Sr3Hf2SnO9 (space group P4/mmm) by TPSS → CBM effective mass 0.42 m_e
orthorhombic Ge3N2O3 (space group Cmc21) by mBJ → CBM effective mass 0.29 m_e